DFT results

tantalum (Ta) (Im-3m, #229), Sc solute substituting for Ta at the 71° mixed dislocation with Burgers vector 1/2⟨111⟩, b = 1/2⟨111⟩, line direction ⟨111⟩, slip plane (110), defect spacing of 8.5 Å along the line; PBEsol; distance from Sc to its nearest atom (at the core) 2.88 Å; Löwdin charge of Sc (at the core) 0.35 e; distance of its best site from the core's centre 2.3 Å; excess Voronoi volume of its best site in the clean core 9.8 %